{"compound": "gaseous MnCp2", "method": "PW6B95-D3(BJ)//ωB97X-D3(BJ)", "remark": "a ground state's spin is unsure", "energy of the doublet relative to the sextet [kJ/mol]": 16.5}